| formula | symmetry | system | method | remark | result |
|---|---|---|---|---|---|
| BaV<sub>2</sub>CoO<sub>8</sub> | P-3, No. 147 | (10-10)-oriented surface, 13.4 Å film | hybrid DFT (HSE06) | doubtful: this k-mesh is coarse for a metal | ionization potential 8.40 eV |
| SrMgAg2In2 | P-3m1 | (11-20) surface, 9.4 Å film | WC | - | work function 3.39 eV |